According to r2SCAN+rVV10, Ru2Pt [I4/mmm, tetragonal] has a density of states N(E) averaged over approximately E_F ± 0.2 eV of 0.841 states/eV per atom, an average band velocity magnitude at E_F of 5.670 10⁵ m/s, a ħω_p (directional average) of 7.870 eV, a free-carrier plasma energy in the ab plane of 8.661 eV, a free-carrier plasma energy in the c direction of 5.984 eV and a ρ × λ (directional average) of 5.402 10⁻¹⁶ Ω m². At the HSE06 level, CrNi4 [I4/m, tetragonal] shows a density of states N(E) averaged over approximately E_F ± 0.2 eV of 0.645 states/eV per atom, a polycrystalline shear modulus in the Voigt-Reuss-Hill approximation of 91.43 GPa, a Hill-averaged Young's modulus of 243.5 GPa, an elastic stiffness coefficient c11 of 334.6 GPa, an elastic stiffness coefficient c12 of 161.5 GPa and an elastic stiffness coefficient c13 of 216.7 GPa. At the r2SCAN+rVV10 level, SrCr2C2 [I4/mmm] (+1% biaxial strain in the (001) plane) shows a density of states N(E) averaged over approximately E_F ± 0.2 eV of 0.431 states/eV per atom, a spin polarisation in the vicinity of the Fermi level of 23.26 % and a largest on-site spin moment of 1.850 Bohr magnetons. According to HSE06, LaPt2CuSi2 [P-3m1, trigonal] (constrained to the LaPt2PdSi2 lattice) has a density of states N(E) averaged over approximately E_F ± 0.2 eV of 0.396 states/eV per atom. According to AM05, Pd3AgCu2 [P-3m1, trigonal] has a density of states N(E) averaged over approximately E_F ± 0.2 eV of 0.493 states/eV per atom. At the r2SCAN+SOC level, FrAgF5 [C2/m] (+2% biaxial strain in the (010) plane, other dimensions held) shows a density of states N(E) averaged over approximately E_F ± 0.2 eV of 0.075 states/eV per atom. At the PBEsol level, Ga4AlN4As [Imm2, orthorhombic] shows a density of states N(E) averaged over approximately E_F ± 0.2 eV of 0.101 states/eV per atom. According to LDA, Ti3Te4 [R-3m, rhombohedral] has a density of states N(E) averaged over approximately E_F ± 0.2 eV of 1.447 states/eV per atom, a spin polarisation in the vicinity of the Fermi level of 43.84 % and a largest on-site spin moment of 0.670 Bohr magnetons. At the BEEF-vdW level, VNiSi [Imma, orthorhombic] shows a density of states N(E) averaged over approximately E_F ± 0.2 eV of 0.848 states/eV per atom. At the PBEsol level, Zn2Sn [Fm-3m, cubic] shows a density of states N(E) averaged over approximately E_F ± 0.2 eV of 0.268 states/eV per atom, an average band velocity magnitude at E_F of 11.30 10⁵ m/s, an elastic stiffness coefficient c11 of 56.79 GPa, an elastic stiffness coefficient c12 of 58.57 GPa and an elastic stiffness coefficient c44 of 2.86 GPa. At the r2SCAN level, Hf2AlSi2 [Immm, orthorhombic] shows a density of states N(E) averaged over approximately E_F ± 0.2 eV of 0.388 states/eV per atom, a ħω_p (directional average) of 4.444 eV and a ρ × λ (directional average) of 15.47 10⁻¹⁶ Ω m². According to r2SCAN+rVV10, SnSi3 [P-6m2] (+0.5% uniaxial strain along [0001]) has a density of states N(E) averaged over approximately E_F ± 0.2 eV of 0.099 states/eV per atom. According to AM05, La2YSc [Pmmm, orthorhombic] (remark: doubtful: it relaxed to a cell whose proportions differ from the given one's by over 8%) has a density of states N(E) averaged over approximately E_F ± 0.2 eV of 1.193 states/eV per atom and an average band velocity magnitude at E_F of 3.150 10⁵ m/s. At the LDA level, ZrSi2 [Cmcm] (-3% uniaxial strain along [100]) shows a density of states N(E) averaged over approximately E_F ± 0.2 eV of 0.235 states/eV per atom. According to LDA, SrIrGe2 [R-3m, rhombohedral] (+1.5% equibiaxial strain in (0001)) has a density of states N(E) averaged over approximately E_F ± 0.2 eV of 0.627 states/eV per atom, an average band velocity magnitude at E_F of 4.097 10⁵ m/s, an elastic strain energy of 6.344 meV per atom and an average in-plane stress (tensile positive) of 3.408 GPa. At the r2SCAN+D3(BJ)+SOC level, Zn3PdAg [C2/c, monoclinic] (under an applied pressure of 5 GPa) shows a density of states N(E) averaged over approximately E_F ± 0.2 eV of 0.259 states/eV per atom. At the r2SCAN level, dinickel boride (Ni2B) [I4/mcm, tetragonal] (biaxially strained by +2% in the (001) plane, cell otherwise fixed) shows a density of states N(E) averaged over approximately E_F ± 0.2 eV of 0.630 states/eV per atom, an elastic strain energy of 13.73 meV per atom and an average in-plane stress (tensile positive) of 12.14 GPa. According to HSE06, Ti2ZrVGe2 [P-4m2, tetragonal] (biaxially strained by -1.5% in the (001) plane, cell otherwise fixed) has a density of states N(E) averaged over approximately E_F ± 0.2 eV of 0.623 states/eV per atom, an elastic strain energy of 7.700 meV per atom and an average in-plane stress (tensile positive) of -5.097 GPa. At the r2SCAN+rVV10 level, CuIrGa2 [Fm-3m] shows a density of states N(E) averaged over approximately E_F ± 0.2 eV of 0.376 states/eV per atom and an average band velocity magnitude at E_F of 8.408 10⁵ m/s. According to LDA, CaWF6 [Fm-3m] (remark: doubtful: the average over energy may be far from the value at the Fermi level itself, and can even change the other way) has a density of states N(E) averaged over approximately E_F ± 0.2 eV of 1.730 states/eV per atom. At the PBEsol level, W3Mo5 [P-4m2, tetragonal] (constrained to the Ta3Mo5 lattice) (remark: doubtful: the average over energy may be far from the value at the Fermi level itself, and can even change the other way) shows a density of states N(E) averaged over approximately E_F ± 0.2 eV of 0.576 states/eV per atom. At the PBEsol level, SrAu2 [Fd-3m, cubic] shows a density of states N(E) averaged over approximately E_F ± 0.2 eV of 0.660 states/eV per atom, a ħω_p (directional average) of 4.591 eV and a ρ × λ (directional average) of 13.21 10⁻¹⁶ Ω m². At the LDA level, FeCoNi [I4mm, tetragonal] shows a density of states N(E) averaged over approximately E_F ± 0.2 eV of 1.208 states/eV per atom, an average band velocity magnitude at E_F of 2.559 10⁵ m/s, a spin polarisation in the vicinity of the Fermi level of -60.09 % and a largest on-site spin moment of 2.354 Bohr magnetons. At the LDA level, HgNi [Pm-3m] (-2.25% biaxial strain in the (001) plane, other dimensions held) shows a density of states N(E) averaged over approximately E_F ± 0.2 eV of 0.582 states/eV per atom and an average band velocity magnitude at E_F of 5.701 10⁵ m/s. At the PBEsol level, CaCu2Si2N [I4/mmm] shows a density of states N(E) averaged over approximately E_F ± 0.2 eV of 0.267 states/eV per atom, a polycrystalline shear modulus in the Voigt-Reuss-Hill approximation of 47.86 GPa, a Hill-averaged Young's modulus of 126.2 GPa, an elastic stiffness coefficient c11 of 146.3 GPa, an elastic stiffness coefficient c12 of 74.75 GPa and an elastic stiffness coefficient c13 of 94.25 GPa. At the optB88-vdW level, TaPt2 [Immm, orthorhombic] (under an applied pressure of 12 GPa) shows a density of states N(E) averaged over approximately E_F ± 0.2 eV of 0.516 states/eV per atom and an average band velocity magnitude at E_F of 6.190 10⁵ m/s. At the SCAN+rVV10 level, Hf4LiCu [Cmmm] shows a density of states N(E) averaged over approximately E_F ± 0.2 eV of 0.555 states/eV per atom. According to LDA, HfV3C4 [Pm-3m, cubic] has a density of states N(E) averaged over approximately E_F ± 0.2 eV of 0.523 states/eV per atom. At the r2SCAN+SOC level, Co3Ge [Pm-3m, cubic] shows a density of states N(E) averaged over approximately E_F ± 0.2 eV of 1.446 states/eV per atom, a largest on-site spin moment of 1.680 Bohr magnetons and a highest atom-resolved orbital moment m_L in absolute value of 0.103 Bohr magnetons. At the HSE06 level, Zr7Mo [P4/mmm, tetragonal] shows a density of states N(E) averaged over approximately E_F ± 0.2 eV of 1.220 states/eV per atom. According to HSE06, MgTiCuZn [F-43m] (at 10 GPa) has a density of states N(E) averaged over approximately E_F ± 0.2 eV of 0.392 states/eV per atom and an average band velocity magnitude at E_F of 5.741 10⁵ m/s. According to rVV10, ZrTi2Se6 [P-3m1, trigonal] has a density of states N(E) averaged over approximately E_F ± 0.2 eV of 0.279 states/eV per atom, a polycrystalline shear modulus in the Voigt-Reuss-Hill approximation of 23.14 GPa, a Hill-averaged Young's modulus of 57.66 GPa, an elastic stiffness coefficient c11 of 104.4 GPa, an elastic stiffness coefficient c12 of 24.68 GPa and an elastic stiffness coefficient c13 of 15.58 GPa.